SrNiAsH2 [P-6m2]
functional: PBEsol
resistivity of a square wire of width 8 nm at room temperature: 33.2 uOhm cm

CaSnI4 [Pmm2, No. 25]
functional: rev-vdW-DF2
enthalpy of formation: -1.04 eV atom⁻¹

Tl2Te2Se [Pnma, No. 62]
functional: r²SCAN, of the electrons alone, at long wavelengths
index of refraction: 3.615
linear birefringence: 0.663

InBF4 (indium(I) tetrafluoroborate) [F-43m, No. 216]
functional: r²SCAN+rVV10
calculated smallest direct gap: 5.02 eV

LiBeB2N3 [Cm, No. 8]
functional: r2SCAN
volume: 9.5 Å3/atom

(001)-oriented Li2Ti3Ag4Cd surface [P4/mmm, No. 123], another cut
functional: r2SCAN
electron work function: 3.96 eV

Rb7Au5O2 [Immm, No. 71]
functional: r2SCAN
enthalpy of formation: -0.66 eV atom⁻¹

ZnAs2N4 [Fd-3m], temperature: 300, bands: hse06, carriers: electrons, doping: 19
functional: r²SCAN's bands fitted to HSE06's (with spin-orbit coupling)
E_CBM − E_VBM of the bands used (HSE06+SOC): 2.87 eV

Li2TlAlS4 [I-42m, No. 121]
functional: mBJ
calculated difference between the lowest direct gap and the fundamental band gap in mBJ: 0.10 eV

Mg2Hg3(AsO4)2 [P-1, No. 2]
functional: HSE06
calculated bandgap energy: 1.94 eV

B1 lutetium monosulfide
functional: phonons alone in r²SCAN, at 300 K
electron λ_mfp (300 K, r2SCAN): 3.6 nm

Rb3SnP3S8 [Cmcm, No. 63]
functional: an independent-particle absorption spectrum (r²SCAN, shifted to HSE06's gap)
birefringence Δn at 589 nm: 0.368
refractive index at 589 nm: 2.39
calculated optical absorption edge minus bandgap: 0.41 eV